Simulation summary

We ran RPBE//rev-vdW-DF2 on the cleavage of one Cl atom from adsorbed SiCl₂CH₃ to form SiClCH₃* and Cl* on the Sc/Si termination of ScSi(010) (axes chosen so that c < a < b) (remark: no saddle was found on the path; a reactant or product has no intact minimum; further bonds break past the saddle) and found that its energy of the proposed path's top above the adsorbed reactant is 0.00 eV.
We ran HSE06-D3(BJ)//r2SCAN+rVV10 with a ωB97M-V cluster correction on the etch step (*O)SiF3 + HF(g) + MeOH(g) → *OH + CH3OH(g) + SiF4(g) (HF breaking the last Si-O back bond, with MeOH as the proton's relay; once the site has reacted with 2 HF) on a-SiO₂ with 4.1 surface OH sites per nm² (four-coordinate Si site, Si-F = 1.56/1.57/1.57 Å and Si-O = 1.60 Å in the initial state, 1.60 Å bond dissociates, 1.45 nm² periodic cell) (remark: r2SCAN+rVV10 missed its lab check on barriers; a better way to the gas may need less; a higher saddle may lie on the way; a lower path may exist; one patch of a glass that a learned potential made; one site of one small amorphous model; the saddle covers only a later part of the step; the surface is metastable, as it has a lower form) and found that its overall barrier (largest rise from any state to a later one, desorption included) is 1.46 eV.